As measured, GaSe (P63/mmc) has a hole mass of 0.2 m_e (hexagonal, along c).
Q: What does r2SCAN+D3(BJ) give for 2H β-GaSe?
A: The direction-averaged hole mass mh (harmonic mean) is 0.310 m_0.

Task: estimate the PBEsol+U result for MgCdCo4O8 (#216) (remark: doubtful).
Answer: direction-averaged hole mass mh (harmonic mean) 3.637 m_0